First-principles data

Q: What does HSE06 give for Hf2IrN2 (I4/mmm)?
A: The maximum absolute local magnetic moment on Ir (atomic-sphere integration) is 0.35 μB.

Task: estimate the HSE06 result for Mn2O3(OH) (No. 26).
Answer: maximum absolute local magnetic moment on Mn (atomic-sphere integration) 3.30 μB

Q: What does HSE06 give for SrCuZn(PO4)2 (P-1)?
A: The maximum absolute local magnetic moment on Cu (atomic-sphere integration) is 0.78 μB.

Task: estimate the HSE06 result for Eu2NiO4 (I4/mmm).
Answer: maximum absolute local magnetic moment on Eu (atomic-sphere integration) 6.03 μB, maximum absolute local magnetic moment on Ni (atomic-sphere integration) 1.47 μB and maximum absolute local magnetic moment on O (atomic-sphere integration) 0.11 μB

Task: estimate the HSE06 result for K2VCl6 (No. 71).
Answer: maximum absolute local magnetic moment on V (atomic-sphere integration) 0.94 μB

Q: What does HSE06 give for TlMoF6 (No. 12)?
A: The maximum absolute local magnetic moment on Mo (atomic-sphere integration) is 0.53 μB.

Task: estimate the HSE06 result for K3Ce(PO4)2 (No. 11).
Answer: maximum absolute local magnetic moment on Ce (atomic-sphere integration) 0.94 μB

Task: estimate the HSE06 result for NiMn15O32 (No. 166).
Answer: maximum absolute local magnetic moment on Mn (atomic-sphere integration) 2.70 μB

Task: estimate the HSE06 result for FrFeCr2O8 (No. 147).
Answer: maximum absolute local magnetic moment on Fe (atomic-sphere integration) 4.04 μB

Q: What does HSE06 give for YVF5 (No. 15)?
A: The maximum absolute local magnetic moment on V (atomic-sphere integration) is 2.25 μB.

Q: What does HSE06 give for Rb2Cu2NiF6 (No. 12)?
A: The maximum absolute local magnetic moment on Ni (atomic-sphere integration) is 1.75 μB.

Q: What does HSE06 give for Rb3NiO2 (No. 92)?
A: The maximum absolute local magnetic moment on Ni (atomic-sphere integration) is 0.91 μB.